| Formula | Symmetry | Case | Functional | Share of Si s at the top of a free layer's filled states [%] | Share of Si p at the top of a free layer's filled states [%] | Share of Al s at the bottom of a free layer's empty states [%] | Share of Al p at the bottom of a free layer's empty states [%] | Share of C s at the bottom of a free layer's empty states [%] | Share of C p at the bottom of a free layer's empty states [%] |
|---|---|---|---|---|---|---|---|---|---|
| AlSi₆C₇H | P3̄m1 | orbitals: Al C H Si | r2SCAN+rVV10 | 0.00 | 0.00 | 0.00 | 4 | 0.00 | 20 |